First-principles data

| formula | symmetry | system | theory | largest paramagnetic-state d-shell local moment at long times [μ_B] | largest instantaneous d-shell magnetic moment [μ_B] |
|---|---|---|---|---|---|
| Mn2Ge | P63/mmc | +4.5% shear strain between [0001] and [11-20] | PBEsol+DMFT | 3.211 | 3.441 |